Calculated properties

Q: What does a collision-limit estimate on ωB97M(2)//PBE0-D3(BJ) give for the gas-phase reaction BMe3 → BMe2 + Me (remark: not checked against measurements)?
A: The log10 of the upper limit to the high-pressure-limit rate constant (s⁻¹) at 200 °C is -29.5, the log10 of the upper limit to the high-pressure-limit rate constant (s⁻¹) at 300 °C is -21.0 and the log10 of the upper limit to the high-pressure-limit rate constant (s⁻¹) at 400 °C is -15.0.

Task: estimate the r²SCAN+rVV10 result for a surface W atom (bonded to 10 W, and to N of the adsorbate; 0.1 Å above the adsorbate-free surface's top heavy atom; one of 3 alike) beside the adsorbed product of the step Hf(NMe2)4 → Hf(NMe2)3* + NMe2* on bare W(110) (coverage 0.88 per nm²) (remark: the product may have lower forms).
Answer: smallest bond length d(W–W) 2.73 angstrom, W-W bond length (max) 3.23 angstrom and bond length between surface W and adsorbate N 2.26 angstrom

Q: What does r²SCAN-D4/SMD//B3LYP-D4 give for the formation of SiF3(OSnH3) and H2O from SiF3(SnH3) and H2O2 in aqueous solution (undissociated molecules at 1 mol/L in pure water, no explicit solvent) (remark: checked against only a few measurements)?
A: The Gibbs free energy of reaction at 25 °C is -470.9 kJ/mol.

Task: estimate the scalar-relativistic r²SCAN result for the Be–Zr pair (neutral atoms, isolated) (lowest electronic state found).
Answer: E(next) − E(lowest) for the electron configurations found at R = 0.4 Å 0.20 eV, E(next) − E(lowest) for the electron configurations found at R = 0.45 Å 0.37 eV, E(next) − E(lowest) for the electron configurations found at R = 0.5 Å 0.93 eV, E(next) − E(lowest) for the electron configurations found at R = 1.5 Å 0.58 eV, E(next) − E(lowest) for the electron configurations found at R = 1.6 Å 0.27 eV and E(next) − E(lowest) for the electron configurations found at R = 1.8 Å 0.17 eV